At the DFT-HSE06 level, a neutral Sn vacancy (5-fold site) in Sr2Pd4Sn3As (P-4m2, No. 115) (30-atom simulation cell) shows a density of states within about 0.4 eV of the Fermi level of 0.353 states/eV per atom.

At the r2SCAN+rVV10 level, Al substituting for Ge in MnGaGe (P4/nmm) (1 in 8) (remark: doubtful: the cells may be in different spin or electronic states, so their differences needn't come from the stated change) shows a density of states within about 0.4 eV of the Fermi level of 0.427 states/eV per atom, a spin polarisation near the Fermi level of 13.26 %, a net spin moment of the cell of 19.04 μB and a largest spin moment on one atom of 2.704 μB.

At the DFT-PBEsol level, a neutral Sn vacancy (site 3 of 3) in Sn3Si4Ge7 (Imm2) (28-atom cell) shows a density of states within about 0.4 eV of the Fermi level of 0.239 states/eV per atom.

According to vdW-DF, LaAg2Al2 (P4/nmm) has a density of states within about 0.4 eV of the Fermi level of 0.636 states/eV per atom.

At the DFT-HSE06 level, a neutral Pd vacancy (next to 4 Mg, 6 Pd and 4 Sc) in MgSc2Pd3 (P4/mmm, No. 123) (24-atom simulation cell) shows a density of states within about 0.4 eV of the Fermi level of 0.449 states/eV per atom.

At the SCAN level, Hf substituting for Zr (8-fold site) in Zr5Ge3O (P-31m) (1 in 30) shows a density of states within about 0.4 eV of the Fermi level of 0.409 states/eV per atom.

At the rev-vdW-DF2 level, a neutral Mo vacancy (site 3 of 3) in ordered W0.5Mo1.5N (P-4m2, No. 115) (24-atom simulation cell) shows a density of states within about 0.4 eV of the Fermi level of 0.562 states/eV per atom.

At the r2SCAN+SOC level, a neutral Si vacancy in SrAuSi (P63/mmc) (24-atom cell) shows a density of states within about 0.4 eV of the Fermi level of 0.527 states/eV per atom.

At the WC level, a neutral Zr-on-In antisite (site 1 of 2) in Zr3In (P63/mmc) (32-atom cell) (remark: doubtful: the average over energy may be far from the value at the Fermi level itself, and can even change the other way) shows a density of states within about 0.4 eV of the Fermi level of 1.046 states/eV per atom.

According to r2SCAN+SOC, Bi replacing Sn in Zr5BSn3 (P6_3/mcm, No. 193) (substitution level 1/12) has a density of states within about 0.4 eV of the Fermi level of 0.566 states/eV per atom.

According to GFN1-xTB (tight binding), a neutral Nb vacancy (next to 6 Se) in NbWS2Se2 (P3m1, No. 156) (48-atom simulation cell) has a density of states within about 0.4 eV of the Fermi level of 0.495 states/eV per atom.

According to DFT-r2SCAN, a neutral N vacancy in Hf6N2O (P-31m, No. 162) (27-atom simulation cell) has a density of states within about 0.4 eV of the Fermi level of 0.535 states/eV per atom.